Simulation summary

formula, system, functional, remark, result
a-As2Se3, "one HF molecule, at one cell's bottleneck, centred 2.19 Å from the nearest atom of the undisturbed glass, closest contact H to Se 2.60 Å, at the transition state", r2SCAN+rVV10, a learned potential made the glass; the gas only turns or shifts at the saddle; a lower path may be missing, net charge of the molecule from Bader analysis -0.07 e; bond length of the molecule 0.949 Å; largest shift in position of a host atom 1.02 Å; energy cost of deforming the glass 0.33 eV
amorphous Al3O3N, "one triplet O2 molecule, at one cell's bottleneck, centred 1.4 Å from the nearest atom of the undisturbed glass, closest contact O to Al 2.03 Å, at the transition state", r2SCAN+rVV10, "a learned potential made the glass; bonds of the glass change; the search can miss sites where the gas takes an electron or reacts; for the intact gas, which may also react with the glass; the gas reacts beyond the saddle; the gas is partly an ion, which semilocal DFT favours; some of the gas's spin passes to the glass", net charge of the molecule from Bader analysis -0.47 e; spin population on the molecule normalised to that of the free molecule 0.78; bond length of the molecule 1.278 Å; largest shift in position of a host atom 1.13 Å; energy cost of deforming the glass 2.53 eV; residual strain energy E_strain after removing the gas 0.84 eV
SiO2 glass with six Si atoms per OH group (represented by Si36O75H6), "one NO molecule, at one cell's lowest site, centred 3.14 Å from the nearest atom of the undisturbed glass, closest contact N to O 2.90 Å, at rest", r2SCAN+rVV10, the glass is a bond-switching model; the search can miss sites where the gas takes an electron or reacts, net charge of the molecule from Bader analysis -0.01 e; spin population on the molecule normalised to that of the free molecule 0.97; bond length of the molecule 1.164 Å; largest shift in position of a host atom 0.03 Å; energy cost of deforming the glass 0.00 eV